Ag₂Cd₂P₃S₉ [#155]
functional: HSE06 hybrid DFT
computed band gap: 2.85 eV